DFT results

Calculations on Tl2SrCuCl5 in No. 36 with r²SCAN+rVV10 yield an energy above the hull (EAH) of 43 meV/atom, an energy of cohesion of 3.55 eV per atom, a ρ of 4.99 g/cc and a DFT+SOC formation energy of -1.583 eV per atom.
With r²SCAN, we obtain for AgAuS3 in No. 14 a m_e* (DOS) of 0.81 mₑ, a N_C (300 K) of 1.8e+19 cm^-3, an energy separation to the next conduction band of 0.56 eV, a hole effective mass of 2.0 mₑ, a DOS effective mass m*_DOS (holes) of 3.3 mₑ and a N_V (300 K) of 1.5e+20 cm^-3.
Calculations on NaTmGe2O6 in C2/c with r²SCAN yield a V/N of 13.3 A^3/atom.
With r²SCAN+rVV10, we obtain for Np-237 Mossbauer data on CsPtNpS3 in No. 63 an isomer shift (IS) at the Np site relative to NpAl2 of 2 mm/s.